Crystal, Symmetry, Case, Functional, Result
half-Heusler ZrNiGe, -, -, PBE0, polycrystalline shear modulus in the Voigt-Reuss-Hill approximation 92.23 GPa; Young's modulus (Voigt–Reuss–Hill average) 230.5 GPa; elastic stiffness constant C11 274.3 GPa; elastic stiffness constant C12 93.15 GPa; elastic stiffness constant C44 93.37 GPa; ν_H 0.250
HgZnTe2, P1, -, DD-r2SCANH, calculated largest E_g near the Fermi energy 0.910 eV; calculated HOMO-LUMO energy gap ΔE_HL 0.910 eV
Cs2LuAgF6, No. 225, "(110)-oriented surface, t_film = 6.4 Å", WC, IP 6.18 eV
Sc4SbBi3, P2/c, "Pb substituting for Sc (next to 5 Bi and 1 Sb), 6.25% Pb", DFT-r2SCAN, lattice constant a 7.379 angstrom; b 8.526 angstrom; lattice parameter c 7.367 angstrom; average of the 6 shortest interatomic distances from the doping site 3.143 angstrom; relative change in volume per atom 2.178 %